First-principles data

According to DFT-r2SCAN, Fe0.37Co0.34W0.12B0.17 glass (remark: a learned potential made the glass) has a density of 9.774 g/cm³, a mean coordination of 12.2, a mean bond length of 2.498 Å and a formation energy of 0.0951 eV/atom.